Calculations on AgAuSn2Sr [I-4m2] with r2SCAN yield a computed electronic band gap of 0.00 eV.
Calculations on InRh3Se2Sn [R-3m] with HSE06 yield a computed electronic band gap of 0.00 eV.
With r2SCAN, we obtain for Ge3IrLa2 [P6/mmm] a computed electronic band gap of 0.00 eV.
With r²SCAN+rVV10, we obtain for Br5CaCs2Cu [Cmc2_1] a computed electronic band gap of 2.53 eV.
Calculations on Ca2SrTe3 [Immm] with HSE06 yield a computed electronic band gap of 2.33 eV.
With HSE06, we obtain for CrF9Tl3Zn2 [C2/m] a computed electronic band gap of 2.86 eV.
Calculations on BaLu2O4 [Cmcm] with HSE06 yield a computed electronic band gap of 4.38 eV.
Calculations on F8K2Ni3 [C2/m] with HSE06 yield a computed electronic band gap of 6.01 eV.
With r2SCAN, we obtain for Zr6Cu7Zn16 [Fm-3m] a computed electronic band gap of 0.00 eV.
Calculations on CsF6LiPd [P312] with HSE06 yield a computed electronic band gap of 4.55 eV.
Calculations on copper(I) phosphide [P-3m1] with r2SCAN yield a computed electronic band gap of 0.00 eV.
Calculations on copper(I) phosphate [I-42m] with HSE06 yield a computed electronic band gap of 1.29 eV.
Calculations on Na2AmSe3 [C2/m] with HSE06 yield a computed electronic band gap of 0.00 eV.
Calculations on BaCeAuSe3 [Cmcm] with HSE06 yield a computed electronic band gap of 2.14 eV.
With r²SCAN+rVV10, we obtain for C10H28Cl4P4Si [P-1] a computed electronic band gap of 3.78 eV.
Calculations on Ba2BiGaSb [Pmmn] with HSE06 yield a computed electronic band gap of 0.00 eV.